First-principles data

Formula; Space group; System; Method; Remark; Result
gas-phase ion-pair formation e⁻ + Cr(CO)5(NCMe) → Cr(CO)5⁻ + MeCN⁺ + e⁻; -; NCMe: acetonitrile; PBE0-D3(BJ)//ωB97X-D3(BJ); "not checked against measurements; the double hybrid and the other functionals disagree"; thermochemical threshold energy at 0 K 10.90 eV
a free-standing (101) film of 8 cation layers cut from polar orthorhombic (Pca21) ZrO2; -; polar axis c, with 3 H2O taken up on each face per 37 Å² cell; one-shot HSE06 on r2SCAN+rVV10 orbitals and geometries; "not checked against measurements; the bare film is only metastable; it may have no barrier to the lower form; sensitive to the arrangement of H; only metastable"; change in ionisation energy from the bare film (from the bulk band edge, mean of both faces) -0.46 eV
NbCl5 adsorbed on Si-terminated NbSi2(10-12) precovered with 9.8 H per nm²; -; simulation cell of 1.53 nm² in the surface plane; RPBE//rev-vdW-DF2; "the same calculation in rev-vdW-DF2 missed its lab check on clean surfaces; the surface itself rearranges; the layer rearranges into a higher form than its reference, and a lower one may exist; it may split as it lands"; change in adsorption energy from the clean surface (positive if weaker) 1.44 eV
monoclinic HfO2; No. 14; N_O–N_O pair, at O sites with 3 Hf neighbors (average 2.08 Å) and 3 Hf neighbors (average 2.08 Å), spin moment 1 μB in the +3 charge state and 2 μB in the +2 charge state, with the +3 charge state in a metastable structure; DD-r2SCAN; "it has rearranged away from the named sites; the spin is unsure; the host also self-traps holes; such values missed their lab check"; "vertical emission energy if radiative (hole capture at charge +2) 0.88 eV; vertical photoionization energy (hole release from charge +3) 3.68 eV"
Ti5Si3; No. 193; vacancy-mediated migration of iridium, substituting for Ti, as a complex with a vacant Ti site; optB86b-vdW on r2SCAN geometries; "not checked against measurements; activation energies built on it missed their lab check"; "migration barrier (along [001]) 2.97 eV; upper bound on the migration barrier (in all three dimensions) 3.32 eV; top of the highest hop in which the guest moves (above the lowest guest-vacancy pair) 2.52 eV"
a-Ga-Zn-O (cation ratio Ga:Zn = 1:2); -; O atom (bonded to 3 Ga and 1 Zn at 1.88 to 2.14 Å), melt-quench model no. 6, without defects; LAK on r2SCAN geometries; "such values missed their lab check; a learned potential made the glass; the sign means little, as η is near 1"; quadrupole coupling C_Q of ¹⁷O -2.42 MHz
Si(100)-(2×1), with one Cl on each dimer atom; -; "C atom (in CH3; bonded to 3 H, and to Si of the surface) of reacted ZnMe2 (split into CH3ClZn (with Cl from the slab, with no bond to the surface) and CH3 (on Si)), coverage 0.85 per nm²"; r2SCAN on r2SCAN+rVV10 geometries; other products may be lower; "Bader charge of C (ground state) -0.75 e; Bader charge of C (with the core hole, counting its charge) -1.44 e; adsorbate's gain of Bader electrons with the core hole (which overstates the charge transfer) 0.32"
ferroelectric orthorhombic (Pca2_1) ZrO2 with 1.56% uncompensated oxygen vacancies (per O site); -; pseudomorphic to the polar phase's (111) plane biaxially strained by +2%, adopting its own minimum-energy orientation, Zr32O63 cell; HSE06 on r2SCAN+rVV10 geometries; not checked against measurements; energy relative to the polar Pca21 film 0.0 meV per formula unit
a-In-Ga-O (cation ratio In:Ga = 1:5); -; "Ga atom (bonded to 5 O; 3.38 Å from the defect) at interstitial H (charge -1; as a hydroxyl; nearest metals Ga at 2.4 Å, Ga at 2.5 Å, In at 2.6 Å, Ga at 3.0 Å and Ga at 3.1 Å)"; HSE06 on r2SCAN geometries; "such values missed their lab check; a learned potential made the glass; metals trap two of the electrons, and in HSE06 such forms are almost never as stable as charge +1"; quadrupole coupling C_Q of ⁷¹Ga -17.0 MHz
4H-SiC(000-1), with one H on each top C atom, after replacing 6.1 H per nm² by F; -; reaction H(surface) + HF(g) → F(surface) + H2(g), 0.98 nm² cell; RPBE//r2SCAN+rVV10; "r2SCAN+rVV10 missed its lab check on metals; a rebuilt layer, which a real surface needn't reach; on the hexagonally stacked one of this polytype's two terraces"; "mean reaction energy (from zero up to this coverage) 0.51 eV; mean reaction energy (from 3.1 per nm² up to this coverage) -0.45 eV"
CH3CH2I(ads) → CH3CHI(ads) + H(ads) on Ru(0001) with 1.3 nm⁻² of preadsorbed 2,3-dimethylbutadiene; -; 1.59 nm² cell, dmbd: 2,3-dimethylbutadiene; harmonic transition-state theory on optB88-vdW//rev-vdW-DF2; "the same calculation in rev-vdW-DF2 missed its lab check on clean surfaces' barriers; only an estimate, as no saddle converged; further bonds break past the saddle"; "log10 of the forward rate constant in s⁻¹ (200 °C) -2.7; log10 of the forward rate constant in s⁻¹ (300 °C) 0.0; log10 of the forward rate constant in s⁻¹ (400 °C) 2.0"
loss of one H atom from adsorbed CH3CH2CCHCCHCH to the Co/Si-terminated CoSi2(110) surface, leaving CH3CHCCHCCHCH* and H*; -; -; harmonic transition-state theory on RPBE//rev-vdW-DF2; -; "log10 of the forward rate constant in s⁻¹ (200 °C) 7.4; log10 of the forward rate constant in s⁻¹ (300 °C) 8.3; log10 of the forward rate constant in s⁻¹ (400 °C) 9.0; log10 of the backward rate constant in s⁻¹ (300 °C, per site at unit coverages) 9.4"